LaPd5Sb in #148 by DFT (r2SCAN) => density ρ 10.10 g/cm3, E_hull (compound itself excluded from the hull) 15 meV per atom, E_coh 4.54 eV/atom, density of states at the Fermi energy 0.31 per eV per atom
wulfenite (PbMoO4) in I41/a by r²SCAN+rVV10 => density ρ 6.90 g/cm3, E_hull (compound itself excluded from the hull) -95 meV per atom, E_coh 5.39 eV/atom; vs lab value: density 6.92 g/cm³ (wulfenite, 298 K)
AuGe16F31 in #1 by r²SCAN+D4 => density ρ 4.19 g/cm3
ordered W1.5Mo0.5N3 in #193 by DFT (PBEsol) => density ρ 11.43 g/cm3, E_hull (compound itself excluded from the hull) 43 meV per atom, density of states at the Fermi energy 0.07 per eV per atom